- wurtzite AlN (space group P63mc), B on Al's site next to Ca on Al's site, charge 0, spin 1/2, about Cs symmetry, nucleus: Al with 4 N at 1.82 to 1.91 Å, 1.91 Å from the atom with the most spin, mean of 2 alike: HSE (remark: the isotropic part lacks core polarization) isotropic ²⁷Al hyperfine coupling a -26.0 MHz, axial ²⁷Al hyperfine coupling b (A∥ = a + 2b) 1.27 MHz